the reaction SiCl3CH3* → SiCl2CH3* + Cl* on Si/Ti-terminated C54-TiSi2(131) (axes a < b < c); harmonic transition-state theory on rev-vdW-DF2 (remark: this method missed its lab check on barriers); log10(k1/s⁻¹), forward step, T = 200 °C: 9.9; log10(k1/s⁻¹), forward step, T = 300 °C: 10.3; log10(k1/s⁻¹), forward step, T = 400 °C: 10.6; 300 °C reverse rate constant per site at unit coverages, log10(k/s⁻¹): -8.7; log10 of the probability of reaction per surface impingement from the gas at 300 °C: 0.0
gas-phase dissociative electron attachment e⁻ + Cu(nacnac)(N2) → Cu(N2)⁻ + nacnac, nacnac: N,N'-dimethyl-2,4-pentanediiminato; r2SCAN-D4//ωB97X-D3(BJ) (remark: not checked against measurements); 0 K thermochemical limit for the reaction: 3.34 eV
Al (Fm-3m), randomly distributed substitutional Ti on Al sites, N_defects/N_sites = 2.9/100; DFT-PBEsol; minimum interatomic distance r_min for Ti-Ti pairs: 2.80 Å; d_min(Ti–Al): 2.76 Å; minimum interatomic distance r_min for Al-Al pairs: 2.72 Å
amorphous 2:3:1 indium-gallium-zinc oxide, Ga atom (bonded to 4 O; 2.38 Å from the defect) at an O vacancy holding one H (charge +1; as H on metal; the missing O was bonded to 1 In, 2 Ga and 1 Zn; nearest metals Ga at 2.0 Å, Zn at 2.1 Å, In at 2.3 Å, Ga at 2.4 Å and Ga at 3.4 Å); HSE06 on r2SCAN geometries (remark: such values missed their lab check; a learned potential made the glass; includes a lasting rearrangement of the glass); ⁷¹Ga NMR quadrupolar coupling parameter C_Q: -17.4 MHz
initially bare ZrN(100), after replacing 4.8 N per nm² by 3 F each, removal of one surface atom as ZrF4(g), 0.84 nm² cell; RPBE//r2SCAN+rVV10 (remark: not checked against measurements; a rebuilt layer, which a real surface needn't reach; an upper bound; its electronic state is in doubt); energy of removal at the most favourable site found, using surface ligands where any are needed: 0.82 eV
amorphous In-Ga oxide (In:Ga = 1:1), O atom (neighbours Ga at 2.01 Å (which has 5 O), In at 2.12 Å (5 O), In at 2.16 Å (5 O), In at 2.32 Å (5 O); 2.4 Å from the defect) at an O vacancy (charge +2; the missing O was bonded to 1 In and 2 Ga; nearest metals Ga at 1.9 Å, Ga at 2.1 Å, In at 2.4 Å, In at 3.4 Å and In at 3.6 Å), 1 eV broadening, energy scale calibrated to ZnO's measured peak; r2SCAN with half a core hole (remark: not checked against measurements; a learned potential made the glass); O K-edge absorption intensity at the top of peak 1 of 3 (as a cross section): 1.40 Mb; oxygen K-edge photoabsorption cross section at peak 2 of 3: 1.00 Mb; O K-edge absorption cross section at the 3rd of 3 peaks: 0.53 Mb
Co occupying the Ru sublattice at the Σ9 (221)[1-10] symmetric tilt boundary of CsCl-structured RuAl, areal solute density 3.75 atoms/nm²; PBEsol + Landauer transport (remark: the same calculation in r2SCAN missed its lab check on pure metals' clean boundaries; the functionals differ widely on the added resistance; what a magnetic solute adds depends strongly on the functional; the functionals differ on the solute's moment; may not be converged); spin-resolved specific resistance (spin up): 2.22 fΩ m²; spin-down specific resistance: 1.69 fΩ m²
aqueous F⁻-induced Si–Si bond cleavage in SiH3–SiH3, a cluster model for silicon, 4 added explicit waters, c(etchant) = 1 mol/L, along the associative path; LC-ωPBE-D3(BJ)/SMD//B3LYP-D4 (remark: this method missed its lab check); Gibbs free energy change from the separated reactants to the product complex at 25 °C: -27.0 kJ mol⁻¹
HCOOH(ads) → CHOH(ads) + O(ads) on Ru(0001) at a Cl precoverage of 5.9 nm⁻², slab area 1.02 × 10⁻¹⁴ cm² per cell; harmonic transition-state theory on r2SCAN+rVV10//rev-vdW-DF2 (remark: the same calculation in rev-vdW-DF2 missed its lab check on clean surfaces' barriers); log10(k1/s⁻¹), forward step, T = 200 °C: 1.2; log10(k1/s⁻¹), forward step, T = 300 °C: 3.1; log10(k1/s⁻¹), forward step, T = 400 °C: 4.4
F/NH-terminated β-Si3N4(0001) (6.0 F/nm², 6.0 NH/nm²), etch step (*N)2(*NH)SiF + HF(g) + HF(g) → (*N)(*NH)SiF2 + *NH + HF(g) (HF breaking the Si-N back bond (to *N), with a second HF as the proton's relay), simulation box with 1.50 nm² in-plane area; HSE06-D3(BJ)//r2SCAN+rVV10 (remark: r2SCAN+rVV10 missed its lab check on barriers; the saddle may be that of another motion); E_act (adsorbed reactants → TS): 1.00 eV; ΔETS vs. isolated reactants: 0.38 eV; max(E_later − E_earlier) over all pairs of states on the reaction pathway, desorption included: 1.00 eV
aqueous cleavage of the Sn-O bond of Sn(CH3)(OH)2-OSn(OH)2CH3 (a cluster model of a tin-oxo resist) by acetic acid, 3 additional explicit waters, etchant concentration 1 mol/L, via initial coordination of the entering group to the metal; LC-ωPBE-D3(BJ)/SMD//B3LYP-D4 (remark: this method missed its lab check; the vibrations don't confirm a saddle; includes the metal's uptake of water; the metal may hold too few waters; forms with a further bridge, which can be much lower, were left out); Gibbs free energy difference ΔG at 25 °C of transition state 1 (Sn-O formation accompanied by H transfer) with respect to the sum of the isolated reactants: -9.0 kJ mol⁻¹
onefold-coordinated O atom bonded to a single Si near the interface of amorphous SiO2 on monolayer MoS2, depth in a-SiO2 = 0.8 Å, relative to interface 2; r2SCAN+rVV10 (remark: one site in one model; a metastable level in HSE06; includes a wider rearrangement of the stack; the same calculation in HSE06 missed its lab check); ε(+1/0) − E_VBM (monolayer MoS2): 0.56 eV; ε(0/-1) − E_VBM (monolayer MoS2): 0.47 eV